First-principles data

Compound, Symmetry, Case, Functional, Result, measured
LuLaS3, No. 63, "gap: HSE06, wavelength: 589, thickness: 500", "PBE with spin-orbit coupling, by independent particles and with the shift to HSE06's gap, at long wavelengths", long-wave refractive index by independent particles with spin-orbit coupling 2.63; long-wave birefringence by independent particles with spin-orbit coupling 0.068, -
NaNiO2, P2/c, -, r2SCAN+U, density 4.81 g/cm³; energy above competing phases 13 meV/atom, "NaNiO2 (monoclinic low-temperature form, C2/m): density 4.72 g/cm³"